{"compound": "bütschliite K2CaC2O6", "method": "r2SCAN+rVV10", "volumetric mass density [g cm⁻³]": 2.69, "energy above the convex hull of competing phases [meV per atom]": -18, "atomisation energy per atom [eV/atom]": 5.54, "measured": "density = 2.61 g/cm³ (buetschliite)"}
{"compound": "monoclinic MgF2·5H2O", "space_group": "C2/c", "method": "r2SCAN+D3", "average volume per atom [Å^3/atom]": 7.6}
{"compound": "Cs2LiCoCl6", "space_group": "Pnnm", "method": "hybrid DFT (HSE06)", "computed direct gap Eg^dir [eV]": 3.49}
{"compound": "monoclinic GaNi3NaO5", "space_group": "P21/m", "method": "DFT (r2SCAN)", "net magnetic moment μ [Bohr magnetons per atom]": 0.00}
{"compound": "tetragonal TiF2", "space_group": "P42/mnm", "method": "r2SCAN+U", "remark": "the magnetic order is undecided", "net magnetic moment μ [Bohr magnetons per atom]": 0.67}
{"compound": "hexagonal La2Ca3Sb3As", "space_group": "P63/mcm", "method": "DFT (r2SCAN)", "net magnetic moment μ [Bohr magnetons per atom]": 0.00}
{"compound": "orthorhombic PdSb2", "space_group": "Pnnm", "method": "the RPA on formation and cohesion (on PBEsol's orbitals)", "RPA energy of formation ΔEf [eV/atom]": -0.37, "RPA cohesive energy [eV/atom]": 3.34}
{"compound": "Ca5Mn2O8", "space_group": "Immm", "method": "the learned potential PET-OMATPES, at its own relaxed structure and not DFT's", "equilibrium volume predicted by a machine-learned interatomic potential [Å^3/atom]": 13.35, "MLFF-predicted E_form after MLFF relaxation [eV/atom]": -2.812, "machine-learned force field energy above the hull of competing phases at MLFF-optimised geometries [meV per atom]": 67}
{"compound": "Tm3AlS6", "space_group": "R-3", "method": "DFT (r2SCAN)", "remark": "4f moments left out", "net magnetic moment μ [Bohr magnetons per atom]": 0.00}
{"compound": "tetragonal In5IrLu", "space_group": "I4mm", "system": "without spin polarization", "method": "DFT (r2SCAN)", "incompressibility [GPa]": 77}
{"compound": "triclinic CrMgP2O7", "space_group": "P-1", "method": "r2SCAN+U", "net magnetic moment μ [Bohr magnetons per atom]": 0.00}
{"compound": "monoclinic Hg2Cu3S2Cl3", "space_group": "C2/m", "method": "hybrid DFT (HSE06)", "computed direct gap Eg^dir [eV]": 1.91}